Calculated properties

carbon dangling bond back-bonded to three silicon atoms near the interface of SiO2 on the polar basal faces of 4H-SiC (model #4), C-face (000-1) 4H-SiC under study at interface 2 with SiO2, defect depth 0.9 Å in the 4H-SiC / r2SCAN meta-GGA (remark: one site in one model; the same calculation in HSE06 failed its lab check) / trap energy ET − EV for the 0/-1 transition, with EV of 4H-SiC 1.15 eV